DFT results

DFT (PBEsol) run on bismuth(III) telluride (No. 167) (remark: without LO-TO splitting) finished: ω_max(Γ) = 125 cm⁻¹; vs lab value: Bi2Te3 (R-3m): highest zone-centre phonon = 134 cm⁻¹ (single crystal, 298 K, A1g Raman mode, bulk, Raman spectroscopy)
DFT (r2SCAN) run on Zn2PN3 (Cmc21), -2% uniaxial strain along [100] (remark: without LO-TO splitting) finished: ω_max(Γ) = 1005 cm⁻¹